the ion-pair process e⁻ + CHF2OCH3 → [CHF2O]⁻ + [CH3]⁺ + e⁻ (gas phase) (parent molecule: difluoromethyl methyl ether) was studied in r2SCAN-D4//ωB97X-D3(BJ) (remark: not checked against measurements), where its 0 K thermochemical threshold energy equals 10.07 eV. Within HSE06 ΔSCF on r2SCAN geometries, an In atom (with a share of the trapped electrons; neighbours O at 2.08, 2.09, 2.18 and 2.25 Å; nearest metal In at 3.03 Å; 5.25 Å from the defect) at interstitial H (charge -1; as a hydroxyl; nearest metals In at 2.6 Å, In at 2.6 Å, In at 2.8 Å, In at 2.9 Å and In at 3.0 Å) in amorphous mixed oxide of indium, gallium and zinc in the atomic proportions 10:1:1 (remark: not checked against measurements; a learned potential made the glass; it may ionize in a larger cell; metals trap two of the electrons, and in HSE06 such forms are almost never as stable as charge +1; includes a lasting rearrangement of the glass; without the cell's charged background, about 0.2 eV higher per unit of positive charge) is found to have a XPS chemical shift ΔEb of the In 3d level relative to its mean in the defect-free film of -0.16 eV. Within r2SCAN-D4//ωB97X-D3(BJ), gaseous SiEtCl2 (name: dichloro(ethyl)silicon) (remark: this method's mean absolute error is over its lab check's limit) is found to have an electron affinity (adiabatic) of 1.97 eV. Within r2SCAN ΔSCF on r2SCAN+rVV10 geometries, a surface Ti atom (bonded to 2 O and 3 N, and to O of the adsorbate; 1.2 Å below the adsorbate-free surface's top heavy atom; one of 2 alike) beside reacted O3 (split into O (on Ti) and O2 (on Ti)) on fully oxygen-covered TiN(111), with the O adatoms extending the N sublattice and a third of them carrying H (coverage 1.08 per nm²) (remark: its lab check passed, but had no case like this; an idealized termination; other products may be lower) is found to have a titanium 2p3/2 core-electron binding energy shift (ΔCEBE) from the same level in the substrate of 0.38 eV, an initial-state contribution to the Ti 2p3/2 core-level shift relative to the substrate peak of 0.44 eV and a final-state component of the Ti 2p3/2 CLS (referenced to the substrate line) of -0.06 eV. Within LAK + defect scattering theory, a Pt interstitial in tetragonal Pt2Si (I4/mmm, No. 139) (remark: not checked against measurements; may depend on the cell's size; spin-orbit coupling would change it) is found to have a Tr(Δρ0)/(3c) (c → 0) of 14.2 μΩ cm per at.%. Within ωB97M-V//ωB97X-D3(BJ), gaseous C6H2F3 (SMILES Fc1[c]c(F)cc(F)c1) (remark: not checked against measurements) is found to have an electron affinity (adiabatic) of 2.67 eV. The reaction O-Mo(NtBu)2(NMe2)* + O → O-Mo(NtBu)2(NMeCH2)* + OH (hydrogen abstraction by a radical; following O-H* + Mo(NtBu)2(NMe2)2 → O-Mo(NtBu)2(NMe2)* + HNMe2; the grafted Mo is bonded to one O of the surface) on α-cristobalite SiO2(101) with 4.9 Q3 silanols (single Si-OH) per nm² (1.63 nm² cell) was studied in r2SCAN+rVV10, where its ΔZPE of reaction (separated reactants → separated products) equals -0.10 eV. Within rev-vdW-DF2, CH2CH* dissociation into CH2* + CH* on the silicon-terminated (210) surface of TiSi (b < c < a setting) is found to have a C–C distance at the transition state (breaking bond) of 2.08 Å, an abs(ν_imag) at the TS, rigid slab of 511 cm-1, a net adsorbate charge at the transition state from Bader analysis of -1.85 e and a zero-point energy contribution to the forward activation barrier of -0.09 eV.